DFT-r2SCAN run on PdPt₅B₃ (C2/m) finished: electrons per atom (filled shells, Pd 4d) = 9.2, band centre from the Fermi level (filled shells, Pd 4d) = -3.38 eV, electrons per atom (filled shells, Pt 5d) = 8.9, band centre from the Fermi level (filled shells, Pt 5d) = -3.90 eV, electrons per atom (filled shells, B 2p) = 2.5, band centre from the Fermi level (filled shells, B 2p) = -5.65 eV
DFT-r2SCAN run on SrPdAu (C2/m) finished: electrons per atom (filled shells, Pd 4d) = 9.6, band centre from the Fermi level (filled shells, Pd 4d) = -2.19 eV, electrons per atom (filled shells, Au 5d) = 9.8, band centre from the Fermi level (filled shells, Au 5d) = -4.33 eV